DFT results

[transition-state theory on HSE06-D3(BJ)//r2SCAN+rVV10] H-terminated Si(001)-(2×1) under +3.0% in-plane strain, reaction GeH4(g) + H* → GeH3* + H2(g) (exchange with a surface group; the two bonds swap partners) at a surface Si atom, 2.51 nm² supercell (remark: not checked against measurements; a lower path may exist): log₁₀ of the first-order rate constant for reaction from the adsorbed state, in s⁻¹, at 800 °C = 0.9